DFT results

Au$_5$Cu$_4$ (001) surface in I4/mmm, #139, 7.3 Å film by r2SCAN+SOC (remark: doubtful: it includes the strain energy of another functional's geometry) → surface energy σ 1.3 J/m2
RuCuZn$_2$ in C2/m, #12, neutral Zn antisite on the Cu site, 36-atom cell, from the pure elements by SevenNet-l3i5 (machine-learned potential) → ΔE$_f$ 0.0 eV
Co$_2$FeNi in Pmm2, #25 by SevenNet-l3i5 (machine-learned potential) → ΔE$_{mix}$ vs. P$\bar{6}$m2 CoNi and P$\bar{6}$m2 CoFe 12.35 meV per atom
SrCoNi$_2$ (11$\bar{2}$0) surface in R$\bar{3}$m, #166, 4.0 Å film by PBEsol+SOC → net spin moment 0.7 Bohr magnetons per atom
Pt2PdIn4 in R-3m, (10-11) surface, 10.8 Å film by HISS (remark: doubtful: the k-mesh, or the interpolation on it, may be too coarse) → N(E) within ~0.2 eV of E$_F$ 0.334 states/eV per atom
H$_3$CdSI$_3$ in P1, #1, nanosheet, 1 layer by PET-OMAD-S+D3(BJ) (machine-learned potential) → cleaving energy 0.2 J/m2
CdInPSe (11$\bar{2}$0) surface in R3m, #160, 10.5 Å film by EV93 → electron affinity (EA) 3.6 eV
FeNiSe$_4$ in C2/m, #12 by PBEsol+DMFT → maximum long-time d-shell magnetic moment in the paramagnetic phase 1.203 μB, instantaneous d-shell moment (maximum over sites) 1.978 μB
rocksalt lead selenide by r²SCAN → cell parameter a 18.53 Å; vs observed: a = 6.124 Å (halite, 298 K)
IrAl$_3$ in P6$_3$/mmc, #194, Hf replacing Ir, 25% Hf by GGA-PBEsol → N(E) within ~0.4 eV of E$_F$ 0.295 states/eV per atom
Ti$_3$Ru (010) surface in Cmcm, #63, 8.8 Å film by r²SCAN → surface energy σ 2.1 J/m2
Ca3Nb3Ir6Al2Zn in F222 by LDA (remark: doubtful: it includes the strain energy of another functional's geometry) → ΔH$_f$ -0.5 eV per atom